Computed values

With r2SCAN, we obtain for a Si dangling bond (backed by two C and one O) near the interface of SiO2 on 3C-SiC(001) (0.8 Å into the 3C-SiC from interface 1) (remark: one site in one model; the same calculation in HSE06 failed its lab check) an effective U for charge state 0 of 1.00 eV.
With HSE06, we obtain for N substituting for O near the a-Al₂O₃/a-InGaZnO₄ interface (d = 1.4 Å from interface 2 into a-Al₂O₃, local coordination 3 × Al) (remark: one site in one model; includes a wider rearrangement of the stack; not converged with the cell's size; this method missed its lab check) an effective U for charge state +2 of -0.69 eV.
Calculations on oxygen vacancy near the Al₂SiO₅/GaN(0001) interface (3.3 Å from interface 1 into the amorphous Al₂SiO₅, Ga-polar (0001) GaN/Al₂SiO₅ interface, site with 2 Al + 1 Si neighbours) with TASK (remark: one site in one model; includes a wider rearrangement of the stack; not converged with the cell's size; a lower structure may be missing; the same calculation in HSE06 missed its lab check) yield an effective U for charge state +1 of -2.96 eV.
With HSE06, we obtain for near-interface O interstitial in the o-HfO₂(100)/a-SiO₂ stack (4.8 Å from interface 1 in a-SiO₂, bonded to 2 Si for q = 0 and to 2 Si for q = -2) (remark: one site in one model; the defect moves or rebonds away from this site; its depth differs with its charge; this method missed its lab check) an effective U for charge state -1 of -0.66 eV.
Calculations on an O vacancy near the interface of amorphous HfO2 on monolayer WSe2 (4.6 Å into the amorphous HfO2 from interface 1, at a site bonded to 4 Hf) with HISS (remark: one site in one model; a lower structure may be missing; the same calculation in HSE06 missed its lab check) yield an effective U for charge state +1 of -0.33 eV.
With HSE06, we obtain for interstitial O near the interface of amorphous Al2O3 on bixbyite In2O3(001) (2.7 Å into the amorphous Al2O3 from interface 2, bonded to 1 Al + 1 In + 1 O at charge +2, bonded to 2 Al + 2 In at charge -2) (remark: one site in one model; the defect moves or rebonds away from this site; not converged with the cell's size; its depth differs with its charge; this method missed its lab check) an effective U for charge state 0 of 1.67 eV.
Calculations on oxygen interstitial defect in amorphous In-Ga-Zn oxide of metal composition In:Ga:Zn = 4:1:1 (at a site where it rests at charge 0 as a peroxide ion, with O bonded to Ga at 2.00 Å, In at 2.26 Å, Zn at 2.30 Å, and O bonded to Zn at 1.99 Å, Ga at 2.03 Å, In at 2.28 Å) with DD-PBE0 (remark: a learned potential made the glass; not checked against measurements, and a related check on crystals missed; a single hole may be bound too weakly; one site in one model; includes a lasting rearrangement of the glass) yield an effective Hubbard correlation energy U of the defect of 0.18 eV.
With TASK, we obtain for a gallium vacancy near the interface of SiO₂ with the (1-100) surface of GaN (3.4 Å deep in GaN, measured from interface 2, 4-fold coordinated by N) (remark: one site in one model; the same calculation in HSE06 missed its lab check) an effective U for charge state -1 of 0.42 eV and an effective U for charge state -2 of 0.61 eV.
Calculations on near-interface O vacancy in HfSiO₄/Si(001) (2.9 Å inside the a-HfSiO₄ layer, measured from interface 2 at the lower Si (001) face, site with 3 Hf neighbours) with HISS (remark: one site in one model; includes a wider rearrangement of the stack; the carrier is trapped on other atoms nearby; not converged with the cell's size; a lower structure may be missing; the same calculation in HSE06 missed its lab check) yield an effective U for charge state +1 of -1.28 eV.
With TASK, we obtain for O_i point defect near the interface of a-Al₂O₃ on a-In₃GaZn₂O₈ (d = 6.2 Å from interface 2 (a-In₃GaZn₂O₈ side), In_1O_2 neighbour shell at q = +2, In_2Zn_1 at q = -2) (remark: one site in one model; the defect moves or rebonds away from this site; its depth differs with its charge; the same calculation in HSE06 missed its lab check) an effective U for charge state 0 of 0.69 eV.
With HSE06, we obtain for indium vacancy near the Al₂O₃/In₀.₅Ga₀.₅As(110) interface (distance 2.6 Å into In₀.₅Ga₀.₅As from interface 2, (110) lower face of In₀.₅Ga₀.₅As meeting Al₂O₃, site coordinated by 4 As) (remark: one site in one model; includes a wider rearrangement of the stack; the carrier is trapped on other atoms nearby; the defect moves or rebonds away from this site; not converged with the cell's size; an unsure charge correction; this method missed its lab check) an effective U for charge state -1 of 2.40 eV.
With TASK, we obtain for O_i point defect near the interface of a-HfO₂ on a-InGaZnO₄ (4.5 Å from interface 2 in a-InGaZnO₄, bonded to 2 O for q = +2 and to 1 In + 2 Zn for q = -2) (remark: one site in one model; not converged with the cell's size; the same calculation in HSE06 missed its lab check) an effective U for charge state +1 of 0.88 eV.
With HSE06, we obtain for a Ga vacancy in the interface region of an Al₂O₃ overlayer on Ga-terminated GaAs(001) (0.8 Å into the GaAs from interface 1, the upper cation-terminated (001) face of GaAs against Al₂O₃, site bonded to 2 As + 2 O) (remark: one site in one model; this method missed its lab check) an effective U for charge state -1 of 1.31 eV and an effective U for charge state -2 of 0.05 eV.
Calculations on an O vacancy in the near-interface region of amorphous Al₂O₃ on a single MoS₂ layer (d = 5.3 Å from interface 2 into a-Al₂O₃, local coordination 3 × Al) with TASK (remark: one site in one model; a nearby site is lower; a lower state of another sort isn't counted; not converged with the cell's size; a lower structure may be missing; the same calculation in HSE06 missed its lab check) yield an effective U for charge state +1 of -1.54 eV.
With HSE06, we obtain for amorphous gallium zinc oxide (2:1 Ga:Zn) with one O replaced by N (site-averaged (n = 3), host O bonded to 2 Ga and 2 Zn before substitution) (remark: a learned potential made the glass; not checked against measurements, and a related check on crystals missed; a single hole may be bound too weakly) an effective Hubbard correlation energy U of the defect of -0.37 eV.
Calculations on an O vacancy near the interface of SiO₂ on strain-relaxed Si₀.₂₅Ge₀.₇₅(001) (d = 4.0 Å from interface 1 into a-SiO₂, local coordination 2 × Si) with r2SCAN (remark: one site in one model; not converged with the cell's size; the same calculation in HSE06 missed its lab check) yield an effective U for charge state +1 of -1.87 eV.